PBE gives ScNbO4 (space group Cmmm, No. 65) a lowest zone-center optical phonon frequency (negative if imaginary) of -159.2 cm-1.